{"formula": "Ag₂Cu₃", "sg": "#166", "xc": "SevenNet-l3i5 (machine-learned potential)", "lowest optical phonon at the zone centre (negative if imaginary) [cm⁻¹]": 44.71}